First-principles data

Calculations on interstitial aluminum in wurtzite aluminum nitride [P6_3mc] (charge 0, spin 1/2, about Cs symmetry, nucleus: N with 4 Al at 1.85 to 1.90 Å, 3.65 Å from the atom with the most spin) with PBEsol on HSE06 geometries yield an isotropic part of the nitrogen-14 hyperfine tensor of 24.9 MHz, a nitrogen-14 anisotropic hyperfine parameter (A∥ − a)/2 of 2.39 MHz, a ¹⁴N nuclear quadrupole coupling constant of -0.31 MHz and a N↑ − N↓ in the atom's Voronoi cell of 0.060 electrons.

With DFT-HSE06, we obtain for W-site Au in free-standing 2H-WSe2 single layer (remark: not checked against measurements) an energy to form the neutral defect, taking Au(fcc) and W(bcc) as reference states of 5.86 eV.

Calculations on Mo(CO)6 adsorbed on a full inhibitor layer of butylphosphonic acid (bound by BuPO3H2 + OH* → PC4H10O3* + H2O; 5.4 per nm²), less one molecule per cell, on amorphous Al2O3 with 7.2 OH per 100 Å² of surface (cell footprint 1.11 nm²) with transition-state theory on HSE06-D3(BJ)//r2SCAN+rVV10 (remark: not checked against measurements; one patch of a glass that a learned potential made; the reference layer relaxed to a lower form; the slab has a lower form; with estimated vibrations) yield an Arrhenius E_a for molecular desorption at 250 °C of 0.51 eV, a log10(k_des/s⁻¹) for molecular desorption at 150 °C of 10.4, a log10(k_des/s⁻¹) for molecular desorption at 250 °C of 11.5 and a log10(k_des/s⁻¹) for molecular desorption at 350 °C of 12.3.

With rev-vdW-DF2, we obtain for CH3NCH2CHN(CH3)CH3 adsorbed on the Ni/Si-terminated NiSi(111) surface a Bader charge on the adsorbate (net) of -1.37 e, a ΔWF on adsorption, 1.16 nm² per adsorbate of -1.25 eV and an ω_max of the adsorbate (harmonic) of 3048 cm⁻¹.

Calculations on (Ca, Zr)-codoped w-AlN with Ca on 8.33% and Zr on 8.33% of cation sites ((0001) thin film under -2% biaxial strain, one quasirandom Al40Ca4Zr4N48 supercell, monodomain state) with DFT-PBEsol (remark: the same calculation in r2SCAN+rVV10 missed its lab check) yield a clamped-film piezoelectric coefficient d33,f along the film normal of 4.34 pm/V.

Calculations on an In atom (with a share of the trapped electrons; neighbours O at 2.11, 2.20, 2.32 and 2.56 Å; nearest metal In at 2.90 Å; 4.99 Å from the defect) at an O vacancy holding one H (charge -1; as H on metal; the missing O was bonded to 3 In and 1 Zn; nearest metals Zn at 1.9 Å, In at 2.2 Å, In at 2.2 Å, In at 2.8 Å and Zn at 3.5 Å) in amorphous indium gallium zinc oxide with an atomic ratio of In:Ga:Zn = 2:1:1 with DFT-r2SCAN (remark: a learned potential made the glass; it may ionize in a larger cell; metals trap two of the electrons, and in HSE06 such forms are almost never as stable as charge +1) yield a change in s-orbital occupation in the atomic sphere relative to the same atom in the defect-free structure of 0.18.

Calculations on the etch step *TiI2 + *I → TiI3(g) (the Ti is an adatom, and takes I from the terrace) on Ti(0001) with 0.8 I per nm² on its terrace (1.19 nm² cell) with r2SCAN+rVV10 (remark: not checked against measurements; r2SCAN+rVV10's magnetism here may be an artefact; the open-shell product is less sure) yield a ΔE_rxn (to separated products) of 5.78 eV and a ΔE_des of the gaseous product of 5.70 eV.

Calculations on Al on Hf's site next to N on O's site in monoclinic HfO2 [P21/c] (charge +3, spin 1/2, on the O site with 3 Hf at a mean 2.08 Å, about C1 symmetry, nucleus: Hf with 7 O at 2.05 to 2.29 Å, 3.21 Å from the atom with the most spin) with PBEsol on HSE06 geometries yield a N↑ − N↓ in the atom's Voronoi cell of 0.014 electrons.

With r2SCAN+rVV10//rev-vdW-DF2, we obtain for CF2O* on W(110) (remark: the same calculation in rev-vdW-DF2 missed its lab check; some starts fell apart, so it may be short-lived) a ΔE_ads (negative for stable adsorption) of -1.62 eV and a formation energy referenced to gas-phase H2O, CH4, HF and H2 of 1.39 eV.

With DFT-r2SCAN, we obtain for tetragonal P42/nmc ZrO2 co-doped with Ta on 3.12% of cation sites and N on 1.56% of anion sites (fully relaxed Zr31TaO63N supercell, one special quasi-random structure) (remark: the same calculation in r2SCAN+rVV10 missed its lab check) an orientationally averaged static dielectric constant, clamped cell of 58.5, a smallest principal component of the clamped static dielectric tensor of 18.4, a middle eigenvalue of the static dielectric tensor at fixed strain of 76.8 and a maximum principal value of the clamped static dielectric tensor (constant strain) of 80.4.

With r2SCAN-D4//ωB97X-D3(BJ), we obtain for Mo(C2H4)(CO)3(g) dissociating to Mo(C2H4)(CO)2(g) and CO(g) (remark: not checked against measurements) a bond dissociation energy at 0 K of 2.16 eV.

With r2SCAN-D4//ωB97X-D3(BJ), we obtain for the gas-phase dissociative ionization e⁻ + HfCpH3 → HfCpH2⁺ + H + 2 e⁻ (remark: not checked against measurements) a 0 K thermochemical threshold energy of 9.65 eV.

Calculations on arsenic replacing nitrogen in beta-silicon nitride (at the N site with 3 Si neighbors (average distance 1.74 Å), spin moment 0 μB in the -2 charge state and 1 μB in the -3 charge state) with HISS (remark: it has rearranged away from the named sites; one charge is never the lowest (negative U); such values missed their lab check) yield a 0 K emission peak width (FWHM) for capture of a VBM hole by the -3 charge state of 0.52 eV.

Calculations on an H atom (of a hydroxyl; nearest O at 1.004 and 1.58 Å; its O has Ga at 1.88 Å (which has 5 O), Ga at 1.95 Å (6 O)) at interstitial H (charge -1; as a hydroxyl; nearest metals Ga at 2.3 Å, Ga at 2.4 Å, In at 2.6 Å, Ga at 2.8 Å and Ga at 3.0 Å) in a-In-Ga-O (cation ratio In:Ga = 1:5) with LAK on r2SCAN geometries (remark: such values missed their lab check, which had only other elements; a learned potential made the glass; metals trap two of the electrons, and in HSE06 such forms are almost never as stable as charge +1) yield an electric quadrupole coupling constant C_Q of the ²H nucleus of 0.174 MHz and a quadrupolar asymmetry of 0.09.

With scalar-relativistic r2SCAN, we obtain for an isolated neutral Mn–Cd atom pair (most stable electronic state found) an energy of the next electron configuration found above the lowest at 1 Å separation of 0.69 eV, an energy of the next electron configuration found above the lowest at 1.1 Å separation of 0.20 eV, an energy of the next electron configuration found above the lowest at 1.2 Å separation of 0.02 eV, an energy of the next electron configuration found above the lowest at 1.3 Å separation of 0.01 eV, an energy of the next electron configuration found above the lowest at 1.4 Å separation of 0.03 eV and an energy of the next electron configuration found above the lowest at 1.5 Å separation of 0.18 eV.

Calculations on AlHI adsorbed on the Al/Ni-terminated NiAl(110) surface with r2SCAN+rVV10//rev-vdW-DF2 (remark: the same calculation in rev-vdW-DF2 missed its lab check) yield an energy of formation from Al(s) and HI(g) of -2.34 eV.

With ωB97M-V//r2SCAN+rVV10, we obtain for F2 adsorption complex on hydroxylated rutile SnO2(110) (4.7 terminal OH/nm², 4.7 bridging OH/nm²) (associative (non-dissociative) adsorption at 0.78 nm⁻²) (remark: not checked against measurements; depends on the slab's thickness; at best metastable, as a reacted form is lower in r2SCAN+rVV10) a binding energy to the surface (negative if bound) of 0.09 eV.

With DFT-HSE06, we obtain for As on Se's site in γ-InSe [R3m] (on the 3a site with 3 In neighbours at a mean 2.65 Å) (remark: may be too deep; not checked against measurements) an acceptor level (1-/0) above E_v of 0.15 eV and an acceptor level (1-/0) below E_c of 1.01 eV.

Calculations on an O atom (bonded to 4 Zn; 3.86 Å from the defect) at interstitial H (charge -1; as a hydroxyl; nearest metals Zn at 2.4 Å, Zn at 2.4 Å, In at 2.6 Å, Zn at 2.7 Å and Zn at 2.7 Å) in amorphous indium gallium zinc oxide with an atomic ratio of In:Ga:Zn = 1:3:6 with DFT-r2SCAN (remark: not checked against measurements; a learned potential made the glass; metals trap two of the electrons, and in HSE06 such forms are almost never as stable as charge +1; without the cell's charged background, about 0.2 eV higher per unit of positive charge; with the core hole its sign may differ) yield an initial-state O 1s core-level shift (CLS) from the mean O binding energy in the defect-free film of -0.20 eV and an initial-state O 1s core-level shift (CLS) from the same atom's binding energy in the pristine structure of -0.02 eV.

Calculations on the aqueous cleavage of the Si-O bond of Si(OH)-O at a corner of the cube Si8O12, whose other corners bear H (a cluster model of SiO2) by water (extra explicit H2O: 3, medium: pure water, path: associative, not the lowest found) with ωB97M-V/C-PCM//B3LYP-D4 (remark: this method missed its lab check) yield a Gibbs free energy of activation ΔG‡ at 25 °C for the greatest climb from the reactants or any previously reached minimum of 112.0 kJ/mol.

With DFT-r2SCAN, we obtain for interstitial H in amorphous In-Zn oxide (In:Zn = 1:3) (mean over samples) (remark: a learned potential made the glass; not checked against measurements; the RPA puts such levels lower in energy) a level depth E_C − ε(+1/-1) with each charge at its own most stable site (charge -1 limited to the hydride form) of -1.34 eV.

With DFT-r2SCAN, we obtain for an O atom (bonded to 3 In; 3.19 Å from the defect) at an O vacancy (charge 0; the missing O was bonded to 2 In, 1 Ga and 1 Zn; nearest metals Zn at 1.7 Å, Ga at 1.7 Å, In at 2.6 Å, In at 3.0 Å and In at 3.7 Å) in amorphous In-Ga-Zn oxide (In:Ga:Zn = 3:2:1) (remark: such values missed their lab check; a learned potential made the glass) a ¹⁷O quadrupolar coupling constant C_Q of 5.32 MHz and a quadrupolar asymmetry of 0.18.

With r2SCAN+rVV10//rev-vdW-DF2, we obtain for MoO2I2* on Mo(111) (remark: the same calculation in rev-vdW-DF2 missed its lab check; a bond is so stretched that an adsorbate may be little more than its pieces; some starts fell apart, so it may be short-lived) a ΔE_ads (negative for stable adsorption) of -8.03 eV and an E_form using solid Mo and HI, H2O and H2 gases as references of -8.44 eV.

With RPBE//r2SCAN+rVV10, we obtain for the reaction Hf(NEtMe)4 → Hf(NEtMe)3* + NEtMe* (Hf(NEtMe)4 = tetrakis(ethylmethylamido)hafnium) on pristine TiN(100) (cell footprint 1.16 nm²) (remark: not checked against measurements) a ΔE_r for forming the adsorbed products from the non-interacting reactants of 1.57 eV.

Calculations on an O atom (bonded to 1 In, 1 Ga and 2 Zn; 3.20 Å from the defect) at an O vacancy holding two H (charge 0; as two H on metals; the missing O was bonded to 3 In and 1 Ga; nearest metals Ga at 1.7 Å, In at 2.1 Å, In at 2.3 Å, In at 2.6 Å and Zn at 3.4 Å) in InGaZnO4 in the amorphous phase with DFT-r2SCAN (remark: not checked against measurements; a learned potential made the glass; with the core hole its sign may differ) yield an initial-state O 1s core-level shift (CLS) from the mean O binding energy in the defect-free film of 0.19 eV and an initial-state O 1s core-level shift (CLS) from the same atom's binding energy in the pristine structure of 0.16 eV.

With r2SCAN+rVV10, we obtain for (Be, Si)-codoped w-AlN with Be on 25% and Si on 25% of cation sites (fully relaxed Al24Be12Si12N48 supercell, one special quasi-random structure) a clamped static relative permittivity perpendicular to the c axis of 8.91 and a static dielectric constant parallel to c at constant strain, ε_∥^S of 10.03.

Calculations on *CHC + *O → *C2 + *OH on Ir(211) with harmonic transition-state theory on r2SCAN+rVV10//rev-vdW-DF2 (remark: the same calculation in rev-vdW-DF2 missed its lab check on barriers) yield a log10(k_f/s⁻¹) at 200 °C, per site at unit coverages of -10.5, a log10(k_f/s⁻¹) at 300 °C, per site at unit coverages of -6.4, a log10(k_f/s⁻¹) at 400 °C, per site at unit coverages of -3.4 and a log10 of the reverse rate constant in s⁻¹ at 300 °C, per site at unit coverages of -3.1.

Calculations on a C atom (in C6H15InN; bonded to 3 H and In) of reacted (3-dimethylaminopropyl)dimethylindium (split into C6H15InN (on Cu) and CH3 (on Cu)) on bare Cu(111) surface (at a coverage of 1.14/nm²) with r2SCAN ΔSCF on r2SCAN+rVV10 geometries (remark: not checked against measurements; other products may be lower) yield a core-level C 1s binding-energy shift (relative to C bonded to 3 H and In in gaseous InMe2(dmp), after adding the adsorbate-free surface's work function) of -0.51 eV, an initial-state part of the C 1s shift (relative to C bonded to 3 H and In in gaseous InMe2(dmp), after adding the adsorbate-free surface's work function) of 1.48 eV and a final-state (screening) part of the C 1s shift (relative to C bonded to 3 H and In in gaseous InMe2(dmp), after adding the adsorbate-free surface's work function) of -1.99 eV.

Calculations on the gas-phase reaction CF3 → CF2 + F with ωB97M-V//PBE0-D3(BJ) yield a BDE at 298 K of 344.9 kJ/mol, a Gibbs free energy of reaction at 298 K and 1 bar of 305 kJ/mol, a Gibbs free energy of reaction at 500 K and 1 bar of 277 kJ/mol and a Gibbs free energy of reaction at 700 K and 1 bar of 249 kJ/mol.

Calculations on the second transition state in the aqueous cleavage of the Si-O bond of Si(CH3)-O at a corner of the cage Si4O6, whose other corners bear H (a cluster model of a low-k organosilicate) by HF2⁻ (3 further explicit waters, etchant at 1 mol/L, associative path; at this point: Si-O breaks and 2 H transfers) with ωB97M-V/SMD//B3LYP-D4 yield a Si(central)–O(leaving) Wiberg index of 0.29, a q_IAO(central Si) of 1.81 e and an intrinsic atomic orbital (IAO) charge of the departing oxygen of -1.04 e.

With ωB97M-V//ωB97X-D3(BJ), we obtain for gaseous SrF (name: strontium monofluoride) a Sr 5s character of the excess-electron orbital in the relaxed anion of 86 %, a fraction of the excess-electron orbital not spanned by the occupied free-atom shells at the anion equilibrium geometry of 13 % and an excess-electron orbital RMS radius (optimised anion) of 3.1 Å.

With optB88-vdW//rev-vdW-DF2, we obtain for the (110) surface of Mo5Si3 [I4/mcm] (outer planes as cut: Mo2Si2/Mo2/Si/Mo2 at depths of 0.0/1.4/2.3/2.4 Å, axes: 9.7 × 9.7 × 4.9 Å) (remark: not checked against measurements) a work function Φ of 4.80 eV.